Calculated properties

PBE gives lead-tin yellow type I (Pb$_2$SnO$_4$) (P4$_2$/mbc) (at 2 gigapascals) (remark: doubtful) a hole effective mass m$_h$* harmonically averaged over directions of 1.258 m_0.
HSE06@PBE predicts that AgSe (Pnma) has a theoretical E$_g$^dir of 1.022 eV.
r²SCAN predicts that K$_2$VO$_3$ (Cmcm) has a magnetic moment of 0.17 μ_B/atom.
SevenNet-l3i5 (machine-learned potential) gives gamma′-trinickel aluminide a ΔE$_f$ of -0.46 eV/atom. As measured, it has a formation enthalpy of -37.5 kcal/mol (L1_2).